Simulation summary

[HSE] 2H-molybdenum disulfide [P6₃/mmc], gadolinium dopant on a molybdenum site (GdMo): Gd–S nearest-neighbour bond length for charge -1 = 2.59 Å, Gd displacement from the ideal lattice site, charge state -1 = 0.02 Å, Gd–S nearest-neighbour bond length for charge -2 = 2.59 Å, Gd displacement from the ideal lattice site, charge state -2 = 0.02 Å